DFT results

When Nb₃MoCo₃ in P6mm, No. 183 is calculated with DFT-HSE06 (remark: doubtful), the ΔE_mix vs. P6/mmm Mo₄Co₃ and P6/mmm Nb₄Co₃ is -37.27 meV per atom.